{"compound": "CrTa17N9", "space_group": "P1, #1", "method": "PBEsol+DMFT at 600 K, paramagnetic", "instantaneous local moment (DFT+DMFT) [Bohr magnetons]": 3.11, "DMFT local moment m_loc on long timescales [Bohr magnetons]": 2.58}